Computed values

CuAg6Sn2 [P-62m] by AM05 (remark: doubtful: the k-mesh, or the interpolation on it, may be too coarse) → density of electronic states g(E) within roughly 0.2 eV on either side of the Fermi level 0.240 states/eV per atom
P2Te3 [C2/m] by RPA@r2SCAN → ΔE_f 0.2 eV per atom
Cu5Ge [R32], uniaxial [11-20] strain of +1.5%, laterally clamped by DFT-r2SCAN → mean NN distance 2.567 Å, minimum distance from Cu to its nearest neighbors 2.565 Å, distance from copper to the furthest atom in its first coordination sphere 2.607 Å
Sc2Pt2Al [Immm] by OFR2 → cell volume per atom 18 Å^3/atom
Cr5Co3 [Cmmm] by DFT-PBEsol → ΔE_f 0.1 eV per atom
Cs3TaSe3Te [Cmc21], on the lattice of Rb3TaSe3Te by DFT-HSE06 → mean NN distance 2.820 Å, mean radius of the first coordination shell around the cesium site 3.833 Å
Ti2NbAl9 [C2/m], +3% biaxial strain in the (001) plane by DFT-r2SCAN → distance from niobium to the furthest atom in its first coordination sphere 2.954 Å, out-of-plane strain normal to (001) -1.603 %
Ca2C [Fm-3m] by PET-OMAD-S (machine-learned potential) → bulk modulus B 56 GPa